{"formula": "an O vacancy near the interface of amorphous La2O3 on amorphous SiO2", "case": "4.9 Å into the amorphous La2O3 from interface 1, at a site bonded to 4 La", "xc": "HSE", "remark": "one site in one model; the glass itself may hold the carrier; includes a wider rearrangement of the stack; the carrier is trapped on other atoms nearby; not converged with the cell's size; this method missed its lab check; includes rebonding", "optical (vertical) transition level ε_opt(-1→-2) with respect to the valence band maximum of amorphous La2O3 [eV]": 4.91, "relaxation energy after the vertical transition from charge -1 to -2 [eV]": 0.43, "optical (vertical) transition level ε_opt(-2→-1) with respect to the valence band maximum of amorphous La2O3 [eV]": 3.96, "relaxation energy after the vertical transition from charge -2 to -1 [eV]": 0.51, "ΔQ = (Σ m_i ΔR_i²)^½ between charge states -1 and -2 [amu^½ Å]": 4.5}
{"formula": "near-interface oxygen vacancy in a-La2O3/a-HfO2", "case": "distance to interface 1 = 4.3 Å, in a-HfO2, Hf coordination number 3", "xc": "HSE", "remark": "one site in one model; this method missed its lab check; includes rebonding", "optical (vertical) transition level ε_opt(+1→0) with respect to the valence band maximum of amorphous La2O3 [eV]": 4.12, "relaxation energy after the vertical transition from charge +1 to 0 [eV]": 0.97, "optical (vertical) transition level ε_opt(0→+1) with respect to the valence band maximum of amorphous La2O3 [eV]": 2.13, "relaxation energy after the vertical transition from charge 0 to +1 [eV]": 1.01, "ΔQ = (Σ m_i ΔR_i²)^½ between charge states +1 and 0 [amu^½ Å]": 6.6}